Calculated properties

Formula	System	Method	Remark	in-plane IR intensity per cell (x + y) [km/mol]
hydroxylated α-cristobalite SiO2(101) (single silanols, 4.9 OH/nm²)	band of the Si-O stretch of OH bonded to Ru and Si (mixed with the bend of CH bonded to two C and Ru; one mode per cell) at the reacting site after the step O-H* + RuCp2 → O-Ru(C5H5)* + CpH, 1.6 nm² cell	GGA-PBEsol	not checked against measurements; the product may have lower forms; rough, from few k-points	92